{"compound": "HfO2 + 12.5 at.% Ce (cation basis), orthorhombic Pbca, antipolar", "system": "in-plane lattice fixed to the polar phase's (001) plane at 0% biaxial strain, most stable orientation of this phase, one Hf28Ce4O64 special quasirandom structure", "method": "DFT-LDA", "remark": "not checked against measurements", "energy relative to the polar o-phase (Pca2_1) film [meV per formula unit]": -6.9}
{"compound": "P21/c monoclinic phase of HfO2 with Mg dopants at 6.25% of cation sites and charge-neutralizing O vacancies at 3.12% of sites", "system": "in-plane lattice fixed to the polar phase's (001) plane at -2% biaxial strain, most stable orientation of this phase, one Hf30Mg2O62 special quasirandom structure", "method": "r²SCAN+rVV10", "remark": "not checked against measurements", "energy relative to the polar o-phase (Pca2_1) film [meV per formula unit]": -36.6}
{"compound": "t-Hf0.5Zr0.5O2 (P42/nmc)", "system": "in-plane lattice fixed to the polar phase's (101) plane at -3% biaxial strain, most stable orientation of this phase, one Hf16Zr16O64 special quasirandom structure", "method": "r²SCAN+rVV10", "remark": "this method missed its lab check", "energy relative to the polar o-phase (Pca2_1) film [meV per formula unit]": 47.1}
{"compound": "monoclinic (P21/c) HfO2 with Lu on 6.25% of the cation sites and compensating vacancies on 1.56% of the O sites", "system": "clamped to the polar phase's (001) plane at -2% biaxial strain, in its own lowest orientation, one quasi-random Hf30Lu2O63 cell", "method": "r²SCAN+rVV10", "remark": "not checked against measurements", "energy relative to the polar o-phase (Pca2_1) film [meV per formula unit]": -27.6}
{"compound": "HfO2:Y (Pca2₁, 6.25% cation-site substitution, 1.56% of O sites vacant for charge balance)", "system": "in-plane lattice fixed to the polar phase's (111) plane at -3% biaxial strain, most stable orientation of this phase, one Hf30Y2O63 special quasirandom structure", "method": "DFT (PBEsol)", "remark": "not checked against measurements", "energy relative to the polar o-phase (Pca2_1) film [meV per formula unit]": -2.6}
{"compound": "HfO2:Be (Pca2₁, 3.12% cation-site substitution, 1.56% of O sites vacant for charge balance)", "system": "in-plane lattice fixed to the polar phase's (001) plane at +2% biaxial strain, most stable orientation of this phase, one Hf31BeO63 special quasirandom structure", "method": "HSE06 on r²SCAN+rVV10 geometries", "remark": "not checked against measurements", "energy relative to the polar o-phase (Pca2_1) film [meV per formula unit]": -4.5}
{"compound": "HfO2 (orthorhombic, Pbcn, non-polar) with 3.12% of the O sites left vacant without charge compensation", "system": "clamping: polar-phase (001) plane at -2% biaxial strain, orientation: lowest in energy for this phase, cell: Hf32O62", "method": "DFT (PBEsol)", "remark": "not checked against measurements", "energy relative to the polar o-phase (Pca2_1) film [meV per formula unit]": 55.2}
{"compound": "antipolar orthorhombic (Pbca) HfO2 with La on 6.25% of the cation sites and compensating vacancies on 1.56% of the O sites", "system": "clamped to the polar phase's (001) plane at -2% biaxial strain, in its own lowest orientation, one quasi-random Hf30La2O63 cell", "method": "r²SCAN+rVV10", "remark": "not checked against measurements", "energy relative to the polar o-phase (Pca2_1) film [meV per formula unit]": -40.0}
{"compound": "Y-Ta co-doped m-Hf0.5Zr0.5O2 (P21/c), 6.25 cat% Y and 6.25 cat% Ta", "system": "in-plane lattice fixed to the polar phase's (001) plane at -2% biaxial strain, most stable orientation of this phase, one Hf14Zr14Y2Ta2O64 special quasirandom structure", "method": "r²SCAN+rVV10", "remark": "not checked against measurements", "energy relative to the polar o-phase (Pca2_1) film [meV per formula unit]": -23.3}
{"compound": "HfO2:Sc (Pca2₁, 12.5% cation-site substitution, 3.12% of O sites vacant for charge balance)", "system": "in-plane lattice fixed to the polar phase's (111) plane at +2% biaxial strain, most stable orientation of this phase, one Hf28Sc4O62 special quasirandom structure", "method": "DFT (PBEsol)", "remark": "not checked against measurements", "energy relative to the polar o-phase (Pca2_1) film [meV per formula unit]": 0.0}
{"compound": "P21/c monoclinic phase of HfO2 with Er dopants at 6.25% of cation sites and charge-neutralizing O vacancies at 1.56% of sites", "system": "in-plane lattice fixed to the polar phase's (111) plane at -2% biaxial strain, most stable orientation of this phase, one Hf30Er2O63 special quasirandom structure", "method": "r2SCAN meta-GGA", "remark": "not checked against measurements; the monoclinic phase is strongly distorted", "energy relative to the polar o-phase (Pca2_1) film [meV per formula unit]": -9.8}
{"compound": "Zn:Hf0.5Zr0.5O2 in the antipolar Pbca phase, 3.12 cation% Zn, with compensating V_O on 1.56% of O sites", "system": "in-plane lattice fixed to the polar phase's (111) plane at -2% biaxial strain, most stable orientation of this phase, one Zr16Hf15ZnO63 special quasirandom structure", "method": "r²SCAN+rVV10", "remark": "not checked against measurements", "energy relative to the polar o-phase (Pca2_1) film [meV per formula unit]": -20.5}
{"compound": "polar orthorhombic (Pca21) Hf0.5Zr0.5O2 with Be on 3.12% of the cation sites and compensating vacancies on 1.56% of the O sites", "system": "clamped to the polar phase's (111) plane at 0% biaxial strain, in its own lowest orientation, one quasi-random Zr16Hf15BeO63 cell", "method": "r2SCAN meta-GGA", "remark": "not checked against measurements", "energy relative to the polar o-phase (Pca2_1) film [meV per formula unit]": 0.0}
{"compound": "HfO2:Nd (Pca2₁, 6.25% cation-site substitution, 1.56% of O sites vacant for charge balance)", "system": "in-plane lattice fixed to the polar phase's (111) plane at 0% biaxial strain, most stable orientation of this phase, one Hf30Nd2O63 special quasirandom structure", "method": "DFT (PBEsol)", "remark": "not checked against measurements", "energy relative to the polar o-phase (Pca2_1) film [meV per formula unit]": 0.0}
{"compound": "antipolar orthorhombic (Pbca) HfO2 with Y on 12.5% of the cation sites and compensating vacancies on 3.12% of the O sites", "system": "clamped to the polar phase's (111) plane at +2% biaxial strain, in its own lowest orientation, one quasi-random Hf28Y4O62 cell", "method": "HSE06 on r²SCAN+rVV10 geometries", "remark": "not checked against measurements", "energy relative to the polar o-phase (Pca2_1) film [meV per formula unit]": -10.9}
{"compound": "antipolar orthorhombic (Pbca) ZrO2 with In on 6.25% of the cation sites and compensating vacancies on 1.56% of the O sites", "system": "clamped to the polar phase's (001) plane at 0% biaxial strain, in its own lowest orientation, one quasi-random Zr30In2O63 cell", "method": "DFT-LDA", "remark": "not checked against measurements", "energy relative to the polar o-phase (Pca2_1) film [meV per formula unit]": -9.9}
{"compound": "ZrO2:La (Pca2₁, 6.25% cation-site substitution, 1.56% of O sites vacant for charge balance)", "system": "in-plane lattice fixed to the polar phase's (001) plane at -2% biaxial strain, most stable orientation of this phase, one Zr30La2O63 special quasirandom structure", "method": "HSE06 on r²SCAN+rVV10 geometries", "remark": "not checked against measurements", "energy relative to the polar o-phase (Pca2_1) film [meV per formula unit]": -21.2}
{"compound": "nitrogen-doped t-Hf0.5Zr0.5O2 (P42/nmc), anion-site dopant fraction 3.12%, compensating oxygen-vacancy fraction 1.56% of O sites", "system": "in-plane lattice fixed to the polar phase's (111) plane at +2% biaxial strain, most stable orientation of this phase, one Hf16Zr16O61N2 special quasirandom structure", "method": "r2SCAN meta-GGA", "remark": "the same calculation in r2SCAN+rVV10 missed its lab check; the tetragonal cell is distorted, and is tetragonal only on average", "energy relative to the polar o-phase (Pca2_1) film [meV per formula unit]": 9.9}
{"compound": "tetragonal (P42/nmc) ZrO2", "system": "clamped to the polar phase's (011) plane at +3% biaxial strain, in its own lowest orientation", "method": "HSE06 on r²SCAN+rVV10 geometries", "remark": "the same calculation in r2SCAN+rVV10 missed its lab check; the tetragonal cell is distorted, and is tetragonal only on average", "energy relative to the polar o-phase (Pca2_1) film [meV per formula unit]": 30.9}
{"compound": "monoclinic (P21/c) Hf0.5Zr0.5O2 with Sr on 3.12% of the cation sites and compensating vacancies on 1.56% of the O sites", "system": "clamped to the polar phase's (111) plane at +3% biaxial strain, in its own lowest orientation, one quasi-random Zr16Hf15SrO63 cell", "method": "r²SCAN+rVV10", "remark": "not checked against measurements", "energy relative to the polar o-phase (Pca2_1) film [meV per formula unit]": -39.3}
{"compound": "Sc-doped tetragonal (P42/nmc) Hf0.5Zr0.5O2 with Sc on 12.5% of cation sites and compensating vacancies on 3.12% of O sites", "system": "in-plane lattice fixed to the polar phase's (001) plane at 0% biaxial strain, most stable orientation of this phase, one Hf14Zr14Sc4O62 special quasirandom structure", "method": "DFT (PBEsol)", "remark": "the same calculation in r2SCAN+rVV10 missed its lab check; the tetragonal cell has distorted in this method", "energy relative to the polar o-phase (Pca2_1) film [meV per formula unit]": 11.2}
{"compound": "ZrO2 with the monoclinic P21/c structure, N incorporated on 3.12% of anion sites, O-site vacancies (1.56%) providing charge compensation", "system": "clamping: polar-phase (001) plane at 0% biaxial strain, orientation: lowest in energy for this phase, cell: Zr32O61N2", "method": "r²SCAN+rVV10", "remark": "not checked against measurements", "energy relative to the polar o-phase (Pca2_1) film [meV per formula unit]": -35.1}
{"compound": "Al:HfO2 in the antipolar Pbca phase, 12.5 cation% Al, with compensating V_O on 3.12% of O sites", "system": "in-plane lattice fixed to the polar phase's (001) plane at -2% biaxial strain, most stable orientation of this phase, one Hf28Al4O62 special quasirandom structure", "method": "DFT (PBEsol)", "remark": "not checked against measurements; a more distorted form of the stress-free polar phase is lower", "energy relative to the polar o-phase (Pca2_1) film [meV per formula unit]": -24.0}
{"compound": "Er-doped tetragonal (P42/nmc) ZrO2 with Er on 6.25% of cation sites and compensating vacancies on 1.56% of O sites", "system": "in-plane lattice fixed to the polar phase's (001) plane at -2% biaxial strain, most stable orientation of this phase, one Zr30Er2O63 special quasirandom structure", "method": "DFT (PBEsol)", "remark": "the same calculation in r2SCAN+rVV10 missed its lab check", "energy relative to the polar o-phase (Pca2_1) film [meV per formula unit]": -14.0}
{"compound": "tetragonal (P42/nmc) ZrO2 with Y on 12.5% of the cation sites and compensating vacancies on 3.12% of the O sites", "system": "clamped to the polar phase's (001) plane at -2% biaxial strain, in its own lowest orientation, one quasi-random Zr28Y4O62 cell", "method": "r²SCAN+rVV10", "remark": "this method missed its lab check; a more distorted form of the stress-free polar phase is lower", "energy relative to the polar o-phase (Pca2_1) film [meV per formula unit]": -65.3}
{"compound": "P21/c monoclinic phase of ZrO2 with Ba dopants at 6.25% of cation sites and charge-neutralizing O vacancies at 3.12% of sites", "system": "in-plane lattice fixed to the polar phase's (001) plane at 0% biaxial strain, most stable orientation of this phase, one Zr30Ba2O62 special quasirandom structure", "method": "DFT-LDA", "remark": "not checked against measurements", "energy relative to the polar o-phase (Pca2_1) film [meV per formula unit]": -11.9}
{"compound": "ZrO2:Ga (Pca2₁, 6.25% cation-site substitution, 1.56% of O sites vacant for charge balance)", "system": "in-plane lattice fixed to the polar phase's (001) plane at +2% biaxial strain, most stable orientation of this phase, one Zr30Ga2O63 special quasirandom structure", "method": "HSE06 on r²SCAN+rVV10 geometries", "remark": "not checked against measurements", "energy relative to the polar o-phase (Pca2_1) film [meV per formula unit]": -11.5}
{"compound": "P21/c monoclinic phase of HfO2 with Ba dopants at 6.25% of cation sites and charge-neutralizing O vacancies at 3.12% of sites", "system": "in-plane lattice fixed to the polar phase's (001) plane at -2% biaxial strain, most stable orientation of this phase, one Hf30Ba2O62 special quasirandom structure", "method": "r2SCAN meta-GGA", "remark": "not checked against measurements; the monoclinic phase is strongly distorted", "energy relative to the polar o-phase (Pca2_1) film [meV per formula unit]": 0.4}
{"compound": "HfO2 + 6.25 at.% Ti (cation basis), orthorhombic Pbca, antipolar", "system": "in-plane lattice fixed to the polar phase's (111) plane at -2% biaxial strain, most stable orientation of this phase, one Hf30Ti2O64 special quasirandom structure", "method": "DFT-LDA", "remark": "not checked against measurements", "energy relative to the polar o-phase (Pca2_1) film [meV per formula unit]": -25.5}
{"compound": "Hf0.5Zr0.5O2:Ba (Pca2₁, 6.25% cation-site substitution, 3.12% of O sites vacant for charge balance)", "system": "in-plane lattice fixed to the polar phase's (001) plane at -2% biaxial strain, most stable orientation of this phase, one Hf15Zr15Ba2O62 special quasirandom structure", "method": "DFT-LDA", "remark": "not checked against measurements", "energy relative to the polar o-phase (Pca2_1) film [meV per formula unit]": -22.6}
{"compound": "Sr:ZrO2 in the antipolar Pbca phase, 6.25 cation% Sr, with compensating V_O on 3.12% of O sites", "system": "in-plane lattice fixed to the polar phase's (111) plane at 0% biaxial strain, most stable orientation of this phase, one Zr30Sr2O62 special quasirandom structure", "method": "r2SCAN meta-GGA", "remark": "not checked against measurements", "energy relative to the polar o-phase (Pca2_1) film [meV per formula unit]": -18.7}
{"compound": "Hf0.5Zr0.5O2:Ga (Pca2₁, 12.5% cation-site substitution, 3.12% of O sites vacant for charge balance)", "system": "in-plane lattice fixed to the polar phase's (001) plane at 0% biaxial strain, most stable orientation of this phase, one Hf14Zr14Ga4O62 special quasirandom structure", "method": "r2SCAN meta-GGA", "remark": "not checked against measurements", "energy relative to the polar o-phase (Pca2_1) film [meV per formula unit]": 0.0}